Task: estimate the DFT (r2SCAN) result for the (111) surface of Fe3Te4 (space group Fd-3m, no. 227).
Answer: surface energy 0.12 J/m²

Q: What does the study of adsorption in HSE06+D4 (starting from r2SCAN's structures) give for the (100) surface of Sb2SiZn (space group I-42d, no. 122)?
A: The adsorption energy of O by HSE06+D4 is -1.24 eV, the adsorption energy of S by HSE06+D4 is -1.96 eV and the adsorption energy of O less that of S by HSE06+D4 is 0.72 eV.

Q: What does r2SCAN+rVV10 give for CaHgP2Sn2 (space group P-3m1, no. 164)?
A: The formation energy is -0.47 eV per atom.

Task: estimate the r2SCAN+rVV10 result for the (110) surface of Ta2Ir2GaSb (space group I-42d).
Answer: work function 4.51 eV

Task: estimate the DFT (r2SCAN) result for O41Ru12Tl12 (space group I-4m2, no. 119).
Answer: volume 12.4 Å³ per atom

Task: estimate the DFT (r2SCAN) result for N3Nb2Ta (space group P-6m2, no. 187).
Answer: density 10.44 g/cm³, energy above competing phases 13 meV/atom, cohesive energy 7.20 eV/atom and states at Fermi level 0.05 per eV per atom

Task: estimate the hybrid DFT (HSE06) result for Hf2O3Te (space group Pcca, no. 54).
Answer: calculated band gap 1.78 eV

Task: estimate the a search for hops corrected in HSE06 (with a learned potential, which alone relaxed some or all structures) result for Al2O3 (space group Pbcn).
Answer: migration barrier for interstitial Cu along the easiest path, by HSE06 0.52 eV

Q: What does r2SCAN+U give for AlLa3NiO7 (space group P63, no. 173)?
A: The density is 6.16 g/cm³ and the energy above competing phases is 33 meV/atom.

Q: What does DFT (r2SCAN) give for a neutral Nb vacancy in Mg2Na3NbO6 (space group C2/m, no. 12) (Nb-rich)?
A: The formation energy is 16.64 eV.

Task: estimate the DFT (PBEsol) result for AlAu4Pd5 (space group Cmmm, no. 65).
Answer: volume 15.4 Å³ per atom

Task: estimate the DFT (r2SCAN) result for CNScTi (space group P4/nmm, no. 129).
Answer: net magnetic moment 0.00 μB per atom

Task: estimate the the study of a defect (r2SCAN+rVV10, against HSE06's band edges) result for interstitial H in marcasite-type As2Os.
Answer: defect's formation energy in mid-gap, under the growth that favours it 1.35 eV

Q: What does derived from HSE06, and from the study of self-trapping (r2SCAN, with the carrier's self-interaction removed), with any spin-orbit correction give for LiBrF4 (space group I-4)?
A: The calculated band gap, with any spin-orbit shift, less the depth of the self-trapped hole's level is 2.05 eV.

Task: estimate the r2SCAN+rVV10 result for Bi2ClCu3O4Y (space group P4mm, no. 99).
Answer: net magnetic moment 0.00 μB per atom

Task: estimate the r2SCAN+rVV10 result for the (001) surface of La3LiSnTe3 (space group P21/m, no. 11).
Answer: ionization potential 3.94 eV

Q: What does DFT (r2SCAN) give for B2CsO5TlZn (space group P1, no. 1)?
A: The net magnetic moment is 0.00 μB per atom.

Q: What does DFT (r2SCAN) give for the (001) surface of C11b NbSi2?
A: The work function is 4.20 eV.
When NbSi2 (P6222) is measured, the work function is 4.34 eV.

Q: What does DFT (r2SCAN) give for the (130) surface of AlNaO2 (space group Cm, no. 8) (remark: may be polar)?
A: The surface energy is 1.29 J/m².

Q: What does perturbation theory for the dielectric response (r2SCAN) give for MoO4Tl2 (space group C2, no. 5)?
A: The electronic permittivity behind the polarons is 4.50.

Q: What does r2SCAN+U+rVV10 give for CuGdO3 (space group R-3c, no. 167)?
A: The largest atomic moment is 6.86 μB, the magnetisation is 0.00 T and the lead of parallel spins over the best other order is -114 meV per magnetic atom.

Task: estimate the r2SCAN+U+rVV10 result for CuSeO4 (space group Pnma).
Answer: bulk modulus 70 GPa

Q: What does DFT (r2SCAN) give for Hf7N9Nb2 (space group Fm-3m, no. 225)?
A: The formation energy is -1.76 eV per atom.

Task: estimate the DFT (r2SCAN) result for the (100) surface of NaSe2Si (space group P2/c, no. 13).
Answer: ionization potential 4.26 eV

Task: estimate the DFT (r2SCAN) result for O16Pb15Tc (space group I4mm, no. 107).
Answer: volume 21.1 Å³ per atom

Q: What does DD-RSH-CAM with spin-orbit coupling give for R-Nb2O5 (space group C2/m, no. 12)?
A: The calculated excess of the least direct gap over the band gap by DD-RSH-CAM is 0.76 eV.

Q: What does DFT (r2SCAN) give for the (0001) surface of Ti2CS2 (space group P-3m1)?
A: The work function is 6.30 eV.

Q: What does hybrid DFT (HSE06) give for O4SeSi2 (space group R-3m, no. 166)?
A: The calculated band gap is 3.52 eV.

Q: What does DFT (r2SCAN) give for interstitial Ag in Lu3InCr6O24 (space group C2)?
A: The volume that one added Ag atom takes up is 5.3 Å³ and the change of the cell's net moment with one Ag atom added is 0.84 μB.

Task: estimate the DFT (r2SCAN) result for the (101) surface of AgGeInS4 (space group I-4, no. 82).
Answer: surface energy 0.47 J/m²

Q: What does DFT (r2SCAN) give for F6In2Si (space group Fm-3m, no. 225)?
A: The bulk modulus is 24 GPa.

Task: estimate the DFT (r2SCAN) result for C5Ta4Ti2 (space group C2/m, no. 12).
Answer: net magnetic moment 0.00 μB per atom